Computed values

1. HfZr2N4 (space group #62): DFT-r2SCAN bulk modulus 240 GPa
2. Lu3Ni2Ga4 (space group #62): DFT-r2SCAN net magnetic moment 0.00 μB per atom
3. Cd2NiTeO6 (space group #14), (010) surface: HSE06, as a correction to r2SCAN+rVV10 ionisation energy by HSE06 8.20 eV, electron affinity by HSE06 5.31 eV
4. MnPS3 (space group #12), neutral Mn vacancy, in the manganese-rich limit: r2SCAN+rVV10 formation energy 3.41 eV
5. YCuO3 (space group #62), (111) surface: DFT-r2SCAN (remark: may be polar) surface energy 1.39 J/m²
6. CuCdGaS3 (space group #8): DFT-HSE06 volume 21.0 Å³ per atom
7. Li2PdO2 (space group #71), neutral O vacancy, in the oxygen-rich limit: DFT-r2SCAN formation energy 3.35 eV
8. rock-salt TaC (space group Fm-3m), (100) surface: DFT-r2SCAN (remark: on (100), N next to Ta, H to C) energy of NH3's fragments side by side in r2SCAN 0.04 eV
9. TiIrZn (space group #194), (20-21) surface: DFT-r2SCAN work function 3.97 eV
10. Sc8Te (space group #139), (301) surface: DFT-r2SCAN surface energy 0.89 J/m²
11. Te2O3F2 (space group #2): r2SCAN+rVV10 formation energy -1.57 eV per atom
12. Co4Be3Ge (space group #123): r2SCAN+rVV10 net magnetic moment 0.00 μB per atom
13. HfIrCu (space group #74), (103) surface: DFT-r2SCAN work function 4.30 eV
14. MnP-type PtSi, (011) surface: DFT-r2SCAN work function 4.98 eV [expt.: PtSi (Pnma): work function = 5.4 eV (approximate mid-value of reported values)]
15. Fe4Ti2O9 (space group #147), (10-13) surface: DFT-r2SCAN surface energy 0.93 J/m²
16. ReMn2B (space group #63): DFT-r2SCAN shear modulus 136 GPa, Young's modulus 332 GPa
17. Hf2CuAs (space group #11): DFT-r2SCAN net magnetic moment 0.00 μB per atom
18. NbWO5 (space group #2), (1-10) surface: DFT-r2SCAN surface energy 0.75 J/m²
19. SrCa3O4 (space group #65): DD-r2SCANH with spin-orbit coupling theoretical band gap 6.43 eV
20. Hf4PdAg (space group P4/mmm), (103) surface: DFT-PBEsol work function 4.06 eV
21. Y2Ir2Ga (space group #71): DFT-PBEsol formation energy -0.85 eV per atom
22. FeSn15Te16 (space group #42): r2SCAN+rVV10 net magnetic moment 0.00 μB per atom
23. YBiTe3 (space group P21/m): G0W0@r2SCAN (with r2SCAN's spin-orbit coupling added) theoretical least direct gap by G0W0 with spin-orbit coupling 1.42 eV, theoretical excess of the least direct gap over the band gap by G0W0 with spin-orbit coupling 0.17 eV
24. CuAl7Ru8O32 (space group P-1): DFT-r2SCAN formation energy -1.84 eV per atom